Simulation summary

formula, space group, method, remark, E_form [eV per atom], measured
Sr₂TiHfO₆, P4/mmm, DFT (PBE), -, -3.28, -
Pb2GeSiO8, Cmm2, DFT-LDA, doubtful: it includes the strain energy of another functional's geometry, -1.74, -
TlGaSeTe, P4mm, PET-OMat-S (machine-learned potential), -, -0.12, -
CsSrBrCl2, P4/mmm, DFT (PBEsol), doubtful: it includes the strain energy of another functional's geometry, -2.25, -
LiYAgP₂, Pmmm, optB88-vdW, doubtful: it includes the strain energy of another functional's geometry, -0.71, -
Sn₃Ge₇, Cm, PET-MAD-S 1.6 (machine-learned potential), -, 0.06, -
rock-salt ScN, -, PW91, -, -2.00, formation enthalpy -75 kcal/mol (298 K)
Mn6AgZnN2, P4/mmm, RPBE, doubtful: it includes the strain energy of another functional's geometry, -0.11, -
Al₄C₂TeSe, R3m, DFT (PBEsol), -, -0.09, -
Cs₃CuS, P6₃/mmc, DFT (PBE), doubtful: it includes the strain energy of another functional's geometry, -0.34, -
PbPt₂O₃, Cmmm, DFT-LDA, -, -0.55, -
H₂Sb₂ZrO₆, P3̄m1, PBE+D3(BJ), -, -1.39, -
InGa3Se4, P3m1, PBE+D3(BJ), -, -0.53, -
RbKVSb, Pbcm, DFT (PBE), -, 0.13, -
AlTaN2O, Fmmm, DFT (PBEsol), -, -0.99, -
LiAgBi₂O₆, R32, DFT (PBE), doubtful: it includes the strain energy of another functional's geometry, -0.85, -